Calculated properties

[transition-state theory on PBEsol with r2SCAN+rVV10's prefactor] Y adatom on W(110) (remark: the same calculation in r2SCAN+rVV10 missed its lab check on barriers): adatom hop rate per path along the easy diffusion direction at 25 °C = 1.4e+07 s⁻¹, adatom hop rate per path along the easy diffusion direction at 100 °C = 1.4e+08 s⁻¹, adatom hop rate per path along the easy diffusion direction at 250 °C = 2.1e+09 s⁻¹, adatom hop rate per path along the easy diffusion direction at 400 °C = 9.5e+09 s⁻¹
[transition-state theory on r2SCAN+rVV10] single tungsten adatom on platinum (111) subjected to 1.5% in-plane biaxial compression (remark: not checked against measurements; the program warned about an electronic state): adatom hop rate per path along the easy diffusion direction at 25 °C = 8.1e+07 s⁻¹, adatom hop rate per path along the easy diffusion direction at 100 °C = 7.3e+08 s⁻¹, adatom hop rate per path along the easy diffusion direction at 250 °C = 8.8e+09 s⁻¹, adatom hop rate per path along the easy diffusion direction at 400 °C = 3.5e+10 s⁻¹
[transition-state theory on r2SCAN+rVV10 with RPBE's prefactor] isolated Pt adatom on Ni(111) under 1.5% biaxial tensile strain (remark: not checked against measurements; the adatom is metastable, as it's lower once it enters or rearranges the surface; only a scale, as the barrier is under 3 kT): adatom hop rate per path along the easy diffusion direction at 250 °C = 1e+11 s⁻¹, adatom hop rate per path along the easy diffusion direction at 400 °C = 1.8e+11 s⁻¹
[transition-state theory on PBEsol with r2SCAN+rVV10's prefactor] single copper adatom on silver (111) subjected to 3% in-plane biaxial compression (remark: not checked against measurements; only a scale, as the barrier is under 3 kT): adatom hop rate per path along the easy diffusion direction at 25 °C = 1.3e+11 s⁻¹, adatom hop rate per path along the easy diffusion direction at 100 °C = 2.3e+11 s⁻¹, adatom hop rate per path along the easy diffusion direction at 250 °C = 4.2e+11 s⁻¹, adatom hop rate per path along the easy diffusion direction at 400 °C = 5.9e+11 s⁻¹
[transition-state theory on HSE06//r2SCAN+rVV10 with r2SCAN+rVV10's prefactor] single Sb atom adsorbed on bare Si(100) in the p(2×2) asymmetric-dimer reconstruction (remark: the same calculation in r2SCAN+rVV10 missed its lab check on barriers; the adatom is metastable, as it's lower once it enters or rearranges the surface): adatom hop rate per path along the easy diffusion direction at 25 °C = 130 s⁻¹, adatom hop rate per path along the easy diffusion direction at 100 °C = 14000 s⁻¹, adatom hop rate per path along the easy diffusion direction at 250 °C = 3e+06 s⁻¹, adatom hop rate per path along the easy diffusion direction at 400 °C = 5.8e+07 s⁻¹
[transition-state theory on r2SCAN+rVV10] isolated Cu adatom on Al(111) under 1.5% biaxial tensile strain (remark: not checked against measurements; only a scale, as the barrier is under 3 kT): adatom hop rate per path along the easy diffusion direction at 25 °C = 8.6e+11 s⁻¹, adatom hop rate per path along the easy diffusion direction at 100 °C = 1.1e+12 s⁻¹, adatom hop rate per path along the easy diffusion direction at 250 °C = 1.4e+12 s⁻¹, adatom hop rate per path along the easy diffusion direction at 400 °C = 1.7e+12 s⁻¹
[transition-state theory on HSE06//r2SCAN+rVV10 with r2SCAN+rVV10's prefactor] single Au atom adsorbed on monolayer 1T-HfSe₂ (remark: the same calculation in r2SCAN+rVV10 missed its lab check on barriers; the program warned about an electronic state; may depend on the cell and k-mesh): adatom hop rate per path along the easy diffusion direction at 25 °C = 3.4e+09 s⁻¹, adatom hop rate per path along the easy diffusion direction at 100 °C = 1.3e+10 s⁻¹, adatom hop rate per path along the easy diffusion direction at 250 °C = 5.7e+10 s⁻¹
[transition-state theory on PBEsol with r2SCAN+rVV10's prefactor] isolated Ti adatom on Ta(110) under 1.5% biaxial tensile strain (remark: not checked against measurements; functionals disagree on its spin): adatom hop rate per path along the easy diffusion direction at 25 °C = 4.3e+06 s⁻¹, adatom hop rate per path along the easy diffusion direction at 100 °C = 6.1e+07 s⁻¹, adatom hop rate per path along the easy diffusion direction at 250 °C = 1.2e+09 s⁻¹, adatom hop rate per path along the easy diffusion direction at 400 °C = 6.4e+09 s⁻¹
[transition-state theory on PBEsol with r2SCAN+rVV10's prefactor] isolated Mn adatom on Ir(111) under 3% biaxial tensile strain (remark: not checked against measurements): adatom hop rate per path along the easy diffusion direction at 25 °C = 7e+07 s⁻¹, adatom hop rate per path along the easy diffusion direction at 100 °C = 5.8e+08 s⁻¹, adatom hop rate per path along the easy diffusion direction at 250 °C = 6.5e+09 s⁻¹, adatom hop rate per path along the easy diffusion direction at 400 °C = 2.5e+10 s⁻¹
[transition-state theory on PBEsol] F adatom on Rh(110) (remark: the same calculation in r2SCAN+rVV10 missed its lab check on barriers): adatom hop rate per path along the easy diffusion direction at 25 °C = 1.5e+10 s⁻¹, adatom hop rate per path along the easy diffusion direction at 100 °C = 5.2e+10 s⁻¹, adatom hop rate per path along the easy diffusion direction at 250 °C = 2.2e+11 s⁻¹
[transition-state theory on PBEsol with r2SCAN+rVV10's prefactor] single silver adatom on copper (100) subjected to 3% in-plane biaxial compression (remark: not checked against measurements): adatom hop rate per path along the easy diffusion direction at 25 °C = 450000 s⁻¹, adatom hop rate per path along the easy diffusion direction at 100 °C = 9.9e+06 s⁻¹, adatom hop rate per path along the easy diffusion direction at 250 °C = 3.4e+08 s⁻¹, adatom hop rate per path along the easy diffusion direction at 400 °C = 2.4e+09 s⁻¹
[transition-state theory on RPBE] single Co adatom on fcc Co(111) (remark: the same calculation in r2SCAN+rVV10 missed its lab check on barriers; only a scale, as the barrier is under 3 kT): adatom hop rate per path along the easy diffusion direction at 250 °C = 1.5e+11 s⁻¹, adatom hop rate per path along the easy diffusion direction at 400 °C = 2.9e+11 s⁻¹
[transition-state theory on r2SCAN+rVV10] a single Ni adatom on monolayer 1T-SnS2 (remark: this method missed its lab check on barriers; may depend on the cell and k-mesh): adatom hop rate per path along the easy diffusion direction at 25 °C = 7.1e-15 s⁻¹, adatom hop rate per path along the easy diffusion direction at 100 °C = 2.1e-09 s⁻¹, adatom hop rate per path along the easy diffusion direction at 250 °C = 0.0035 s⁻¹, adatom hop rate per path along the easy diffusion direction at 400 °C = 10 s⁻¹
[transition-state theory on HSE06//r2SCAN+rVV10 with r2SCAN+rVV10's prefactor] single Ge atom adsorbed on monolayer 1T-PtSe₂ (remark: the same calculation in r2SCAN+rVV10 missed its lab check on barriers): adatom hop rate per path along the easy diffusion direction at 25 °C = 0.0095 s⁻¹, adatom hop rate per path along the easy diffusion direction at 100 °C = 8.8 s⁻¹, adatom hop rate per path along the easy diffusion direction at 250 °C = 21000 s⁻¹, adatom hop rate per path along the easy diffusion direction at 400 °C = 1.6e+06 s⁻¹
[transition-state theory on PBEsol with r2SCAN+rVV10's prefactor] single Cu adatom on monolayer h-BN under 1.5% of biaxial tension (remark: the same calculation in r2SCAN+rVV10 missed its lab check on barriers; only a scale, as the barrier is under 3 kT): adatom hop rate per path along the easy diffusion direction at 250 °C = 1.1e+11 s⁻¹, adatom hop rate per path along the easy diffusion direction at 400 °C = 2e+11 s⁻¹
[transition-state theory on RPBE with r2SCAN+rVV10's prefactor] single titanium adatom on gold (111) subjected to 1.5% in-plane biaxial compression (remark: not checked against measurements; the adatom is metastable, as it's lower once it enters or rearranges the surface; only a scale, as the barrier is under 3 kT): adatom hop rate per path along the easy diffusion direction at 25 °C = 8.7e+11 s⁻¹, adatom hop rate per path along the easy diffusion direction at 100 °C = 1.1e+12 s⁻¹, adatom hop rate per path along the easy diffusion direction at 250 °C = 1.4e+12 s⁻¹, adatom hop rate per path along the easy diffusion direction at 400 °C = 1.6e+12 s⁻¹
[transition-state theory on RPBE with r2SCAN+rVV10's prefactor] isolated Au adatom on Ru(0001) under 3% biaxial tensile strain (remark: not checked against measurements; only a scale, as the barrier is under 3 kT): adatom hop rate per path along the easy diffusion direction at 250 °C = 1.3e+11 s⁻¹, adatom hop rate per path along the easy diffusion direction at 400 °C = 2.1e+11 s⁻¹